Calculated properties

Within PBEsol ΔSCF on r2SCAN+rVV10 geometries, a Hf atom (in C7H20HfN3; bonded to 3 N, and to 2 O of the surface) of the adsorbed product of the step O-Hf(NEtMe)3* + MeNH2 → O-Hf(NHMe)(NEtMe)2* + HNEtMe (earlier: Hf(NEtMe)4 binds at O-H and loses NEtMe as HNEtMe) on (101) face of alpha-cristobalite SiO₂ carrying 4.9 hydroxyls per square nanometre as single silanols (adsorbate coverage of 0.61 per nm²) (remark: its lab check passed, but had no case like this; its calibration, in a metal, may not carry over; the product may have lower forms; less sure for a transition metal in a compound) is found to have a Hf 4f7/2 binding energy (referenced to the vacuum level of the adsorbate-free surface, calibrated to one measured line) of 20.67 eV. A Hf atom (bonded to 4 O, and to 3 O of the surface) of intact adsorbed Hf(OMe)4 on HfO₂ (amorphous, 6.7 surface OH per nm²) (adsorbate coverage of 0.84 per nm²) was studied in r2SCAN ΔSCF on r2SCAN+rVV10 geometries (remark: its lab check passed, but had no case like this; one small patch, and a learned potential made the glass; its calibration, in a metal, may not carry over; less sure for a transition metal in a compound), where its Hf 4f7/2 binding energy (referenced to the vacuum level of the adsorbate-free surface, calibrated to one measured line) equals 21.28 eV.